Computed values

Within PET-MAD-S 1.6 (machine-learned potential), ordered AlAs0.5Sb0.5 in Pmm2, orthorhombic is found to have a wavenumber of the lowest-lying optical phonon at the Brillouin zone centre (negative if imaginary) of 52.51 cm⁻¹, an average κ_L at 300 K of 26.17 W/(m K) and an average κ_L at 300 K (isotopically pure) of 26.54 W/(m K).

Within DFT (r2SCAN), Fe2As2O7 in C2/m, monoclinic (remark: doubtful: it relaxed to a cell whose proportions differ from the given one's by over 8%) is found to have a wavenumber of the lowest-lying optical phonon at the Brillouin zone centre (negative if imaginary) of -57.56 cm⁻¹.

Within SevenNet-l3i5 (machine-learned potential), Cu2MgGeS2Te2 in Fmm2, orthorhombic (on the lattice of Cu2CdGeS2Te2) is found to have a wavenumber of the lowest-lying optical phonon at the Brillouin zone centre (negative if imaginary) of 43.44 cm⁻¹.

Within DFT (LDA), CaSn2Se3 in Immm, orthorhombic (+1.5% shear strain between [001] and [010]) is found to have a wavenumber of the lowest-lying optical phonon at the Brillouin zone centre (negative if imaginary) of 53.66 cm⁻¹.

Co3Al2Si in P4/mmm, tetragonal was studied in DFT (r2SCAN), where its wavenumber of the lowest-lying optical phonon at the Brillouin zone centre (negative if imaginary) equals 158.6 cm⁻¹.

Within DFT (PBEsol), TaV2MoO6 in R3, rhombohedral (at 5 GPa) (remark: doubtful: it relaxed to a cell whose proportions differ from the given one's by over 8%) is found to have a wavenumber of the lowest-lying optical phonon at the Brillouin zone centre (negative if imaginary) of 151.8 cm⁻¹.

Nb2Pd3 in Immm (+1.5% uniaxial strain along [010]) was studied in DFT (r2SCAN), where its wavenumber of the lowest-lying optical phonon at the Brillouin zone centre (negative if imaginary) equals 83.30 cm⁻¹.

SrSi2-type barium disilicide was studied in MACE-MPA-0 (machine-learned potential), where its wavenumber of the lowest-lying optical phonon at the Brillouin zone centre (negative if imaginary) equals 67.62 cm⁻¹.

Within DFT (PBEsol), ordered Mg0.4Cd0.6Se in I-4m2, tetragonal (+1% biaxial strain in the (001) plane, other dimensions held) is found to have a wavenumber of the lowest-lying optical phonon at the Brillouin zone centre (negative if imaginary) of 35.72 cm⁻¹.

Within optPBE-vdW, LaAuO2 in R-3m, rhombohedral is found to have a wavenumber of the lowest-lying optical phonon at the Brillouin zone centre (negative if imaginary) of 79.76 cm⁻¹.

B2NP in P-4m2 (at 2 GPa) was studied in optB86b-vdW, where its wavenumber of the lowest-lying optical phonon at the Brillouin zone centre (negative if imaginary) equals 409.4 cm⁻¹.

ClF in P21/c (at 1.5 GPa) was studied in DFT (LDA), where its wavenumber of the lowest-lying optical phonon at the Brillouin zone centre (negative if imaginary) equals 62.31 cm⁻¹.